Computed values

Compound, Symmetry, System, Theory, Result
NH4Cu(HSeO3)2Cl, Pnma, -, r2SCAN+U, magnetic moment 0.00 μB per atom
Br3C2Ce4I2, No. 12, -, r2SCAN+rVV10, magnetic moment 0.02 μB per atom
CaRh4Sb12, No. 204, Sb-121 Mossbauer data, r2SCAN, Sb Mössbauer isomer shift with respect to InSb -0.83 mm/s; Sb quadrupole coupling constant 6.06 mm/s; Vzz at the Sb nucleus -13.8 ×10²¹ V/m²; asymmetry parameter of the electric field gradient at Sb 0.41
metanatrolite (Na2Al2Si3O10), C2, -, r2SCAN shifted to the HSE06 gap, "energy at which direct absorption first reaches 1 per micrometre 6.81 eV; calculated onset–gap separation (E_onset − E_gap) 0.38 eV; energy at which direct absorption first reaches 10 per micrometre 8.17 eV; direct absorption coefficient at 589 nm 0.00 per μm; ideal solar cell efficiency η (thickness L = 0.5 μm, direct absorption) 0.0 %"
Co3Hf2Zn2, No. 12, -, r2SCAN, magnetization 0.36 T; spin polarisation at the Fermi level 42 %
HgInTeI, P3m1, -, r2SCAN+rVV10 shifted to the HSE06 gap, "calculated onset–gap separation (E_onset − E_gap) 0.13 eV; energy at which direct absorption first reaches 10 per micrometre 2.50 eV; direct absorption coefficient at 589 nm 2.3 per μm; ideal solar cell efficiency η (thickness L = 0.5 μm, direct absorption) 26.5 %"
CoMg14MnO16, No. 47, -, r2SCAN+U shifted to the HSE06 gap, "energy at which direct absorption first reaches 1 per micrometre 4.91 eV; calculated onset–gap separation (E_onset − E_gap) 1.23 eV; energy at which direct absorption first reaches 10 per micrometre 5.11 eV; direct absorption coefficient at 589 nm 0.00 per μm; ideal solar cell efficiency η (thickness L = 0.5 μm, direct absorption) 0.1 %"
CuMg14Sb, No. 187, -, r2SCAN, Cu 3d PDOS per atom integrated over occupied states 9.9; normalized first moment of the occupied Cu 3d projected density of states about EF -2.82 eV; Sb 5s PDOS per atom integrated over occupied states 1.9; normalized first moment of the occupied Sb 5s projected density of states about EF -9.78 eV; Sb 5p PDOS per atom integrated over occupied states 4.7; normalized first moment of the occupied Sb 5p projected density of states about EF -3.48 eV
C24H42Br2N2S2Si2, No. 2, -, r2SCAN+rVV10, calculated min. direct gap 2.83 eV
Sr2Y2Sn2S, I4/mmm, -, r2SCAN, N(EF) including spin-orbit coupling 0.17 per eV per atom
CoN4Na2O12, No. 14, -, r2SCAN+U, shortest N–O bond length 1.22 Å; shortest Co–O bond length 2.04 Å; shortest Na–O bond length 2.35 Å
HgI6MgTl2, No. 146, -, r2SCAN+rVV10, average Bader volume of Tl 34.8 Å³; average Bader volume of Mg 6.8 Å³; average Bader volume of Hg 28.6 Å³; average Bader volume of I 47.7 Å³